Calculated properties

- the product complex of the gas-phase ligand exchange Zn(C2H5)2 + Al(N(CH3)2)3 → Zn(N(CH3)2)(C2H5) + Al(N(CH3)2)2(C2H5), singlet: ωB97X-D3(BJ) Al-C bond distance (bond that forms during the reaction) 1.97 Å, Mayer bond order of the Al–C bond formed in the reaction 1.13
- gas-phase silylation MoCp2Cl2 + SiH4 → Mo(SiH3)Cp2Cl + HCl: PW6B95-D3(BJ) on a saddle from the learned potential OrbMol-v2 (remark: not checked against measurements; DFT didn't confirm this saddle) singlet TS electronic energy with respect to the isolated reactants 134.3 kJ/mol